Calculated properties

Formula	Space group	Case	Theory	Remark	Result
hcp Hf	P63/mmc	-	r²SCAN+rVV10	-	formation enthalpy 0.00 eV per atom
CuHf7Zr8O32	I-42m	-	HSE06	-	calculated VBM–CBM gap 2.07 eV
arsenopyrite-type FeSbS(100) surface	-	spin polarisation off	r²SCAN+rVV10	-	γ_surf 1.33 J/m2
Mg16Co15SnGe16	I-42m	-	r²SCAN	-	calculated density 5.64 g/cm^3; E_hull (compound itself excluded from the hull) 41 meV per atom; atomization energy per atom 3.58 eV per atom; N(EF) 0.44 per eV per atom
chalcopyrite BeSiSb2	-	-	HSEsol	-	calculated minimum direct energy gap 1.26 eV; calculated density 4.89 g/cm^3; E_hull (compound itself excluded from the hull) 27 meV per atom
MnPt5	Cmmm	-	r²SCAN	-	stabilisation energy of non-collinear magnetic order with respect to the lowest-energy collinear order 0.0 meV per magnetic atom; noncollinear stabilization energy with the crystal structure held fixed 0.0 meV per magnetic atom; noncoplanar stabilization energy relative to the most stable coplanar or collinear spin configuration 0.0 meV per magnetic atom; E(trial's own order) − E(lowest order found, collinear or not) 10.3 meV per magnetic atom; net moment per magnetic atom from an unconstrained noncollinear calculation 0.00 μB; magnetisation with non-collinear order allowed 0.00 T
Hg2BeTe3	Cc	-	r²SCAN+rVV10	-	cell volume per atom 29.9 Å^3/atom
Ni7PdSi8(20-1) surface	P-1	spin polarisation off	r²SCAN	-	work function 4.71 eV
ScHfSb	I4/mmm	-	r²SCAN	-	modulus of elasticity in shear 45 GPa; elastic modulus 117 GPa
Aurivillius-phase SrBi2Ta2O9	Cmc21	-	r²SCAN+rVV10	-	bulk elastic modulus 84 GPa
Ba8FeNb7O28	Cm	-	r²SCAN	the magnetic order is undecided	magnetic moment 0.07 μ_B/atom
Ca2YSbO6(11-3) surface	P21/c	-	r²SCAN	-	γ_surf 1.38 J/m2
ZrMo2O8	P-3m1	-	G0W0@r²SCAN	-	quasi-particle gap from single-shot GW 5.30 eV
MgGaF5	P-1	-	HSE06	-	calculated VBM–CBM gap 7.98 eV
Ag2AlBSe4	I-4	-	HSE06 with spin-orbit coupling where it matters, averaged at 300 K, over all directions	-	average hole effective mass (HSE06) 0.83 m₀
Ir6ZnAl5	Cmmm	-	r²SCAN	-	cell volume per atom 13.4 Å^3/atom
Nb10C7	C2/m	dilute As solute	r²SCAN	-	solution energy of As on the C site 1.66 eV; solution energy of As on the C site at saturation 3.01 eV; misfit volume of substitutional arsenic on the carbon sublattice 12.0 Å^3
ordered Ga0.75Al0.25P	P-43m	Cr at the Ga position	the study of a defect (r²SCAN, against HSE06's band edges)	-	energy of formation of the defect with the Fermi energy at the gap centre, in the growth limit that favours it 1.73 eV
CaPd2Si2	I4/mmm	-	RPBE	+0.82 eV on another face	DFT-RPBE ΔΔE_ads(H − S) 1.64 eV
CaHo2Te2Se2(110) surface	P2/m	-	r²SCAN+rVV10	-	γ_surf 0.62 J/m2
FeNbSe3	P21/m	-	r²SCAN+rVV10	-	formation enthalpy -0.73 eV per atom
Mg2InTaO6	R3	(11-20) surface	r²SCAN+rVV10	from the mean of two faces 0.4 eV apart; a learned potential puts a cut that couldn't be used 0.25 J/m² lower	E_vac − E_CBM (semilocal DFT) 3.00 eV; semilocal IP 7.48 eV
FeGa3	P42/mnm	-	r²SCAN+rVV10	-	degree of elongation of the equilibrium particle shape 1; flatness of the equilibrium crystal habit 1.042; surface energy weighted by Wulff facet area fractions 1.71 J/m2; ΔEf (5 nm particle) 0.099 eV per atom; sphericity Ψ of the equilibrium particle shape 0.94
Al2SiTe	I-42d	Si-on-Te antisite defect	r²SCAN, against HSE06's band edges	-	acceptor transition level relative to the valence band maximum 0.03 eV; min(ET − EV, EC − ET) for the deepest defect level 0.37 eV
HfTa4As4	I4/m	-	r²SCAN	-	cell volume per atom 19.0 Å^3/atom
Zn3(AsO4)2(011) surface	P21/c	-	the study of adsorption in HSE06+D4 (starting from r²SCAN's structures)	-	OH adsorption energy (HSE06+D4) 1.99 eV
PrZrN2	R-3m	-	r²SCAN	-	calculated density 7.50 g/cm^3; E_hull (compound itself excluded from the hull) -9 meV per atom; N(EF) 0.25 per eV per atom
Sn3GeO8	Immm	-	HSE06 with spin-orbit coupling where it matters, at 300 K	-	n-type DOS effective mass md* at the HSE06 level 0.24 m₀
Ta3Al2N	P4132	(310) surface	r²SCAN	-	work function 4.14 eV
NaSbI4	P2/c	-	r²SCAN+rVV10	-	calculated VBM–CBM gap 2.30 eV
SiAs2Te4(0001) surface	R-3m	-	r²SCAN+rVV10	-	ionization potential (IP) 4.54 eV
Ca2RhZn3(02-21) surface	R-3m	-	r²SCAN	-	work function 3.04 eV